Calculations on CsMg<sub>3</sub>ZnSbAs<sub>2</sub> in Pmm2 with r²SCAN yield a formation energy from the elements of -0.64 eV per atom.
With r²SCAN, we obtain for Ti<sub>4</sub>CoCu<sub>3</sub> in Pmm2 a density of 6.589 g/cm3, a mean NN distance of 2.523 Å, an a-axis length of 3.041 Å, a cell length b of 6.175 Å, a unit-cell parameter c of 5.920 Å and an avg. NN distance at the Co site (14 neighbors) of 2.742 Å.
Calculations on CuS<sub>2</sub>C<sub>2</sub>O<sub>6</sub>H<sub>6</sub> in P-1 with r2SCAN+D3(BJ) yield a maximum atom-resolved spin moment of 0.736 Bohr magnetons.
With PBEsol, we obtain for W<sub>2</sub>CoNi<sub>2</sub>Si<sub>4</sub> in P3m1 an elastic constant C<sub>33</sub> of 328.4 GPa, an elastic constant C<sub>44</sub> of 111.2 GPa, a ν<sub>H</sub> of 0.332, a polycrystalline longitudinal sound velocity of 5.862 km s⁻¹, a transverse sound velocity v<sub>t</sub> of the polycrystalline aggregate of 2.940 km s⁻¹ and a Debye temperature Θ<sub>D</sub> from the average sound velocity of 409.3 K.
With HSE06, we obtain for ThRhAs in F-43m (in the unit cell of ThRhSb) an average electron effective mass of 0.10 m₀.
Calculations on Mn<sub>8</sub>P<sub>2</sub>Sb<sub>5</sub>As in Cm with LDA (remark: doubtful: it includes the strain energy of another functional's geometry) yield a formation energy from the elements of -0.07 eV per atom.
Calculations on Rh<sub>3</sub>Ni in P6<sub>3</sub>/mmc with LDA yield a DOS within ~0.2 eV of E<sub>F</sub> of 1.710 states/eV per atom, a spin polarisation in the vicinity of the Fermi level of -4.35 % and a maximum atom-resolved spin moment of 0.792 Bohr magnetons.
Calculations on BaCaSn2O6 in Amm2 with rigid-ion Morse (force field) yield a softest optical mode frequency at q = 0 (negative if unstable) of -33.33 1/cm.
With SevenNet-l3i5+D3(BJ) (machine-learned potential), we obtain for AgCdInSe<sub>3</sub> in Cc a mean atomic volume of 28.1 Å^3/atom.
With PBEsol, we obtain for Sc5RhPd4 in P4/mmm (+2% biaxial strain in the (100) plane) (remark: doubtful) a strain energy per atom of 8.021 meV atom⁻¹.
With PBEsol, we obtain for Pb2I3Br in P-3m1 (on the lattice of Ba2I3Br) (remark: doubtful) a hole effective mass m<sub>h</sub>* harmonically averaged over directions of 1.040 m₀.
Calculations on ordered Ga<sub>0.8</sub>Al<sub>0.2</sub>Sb in Cm (-0.75% [0001] uniaxial strain) with r²SCAN yield an a-axis length of 7.541 Å, a cell length b of 4.354 Å, a unit-cell parameter c of 17.76 Å, a density of 5.262 g/cm3, a mean NN distance of 2.649 Å and a shortest Ga nearest-neighbour distance of 2.643 Å.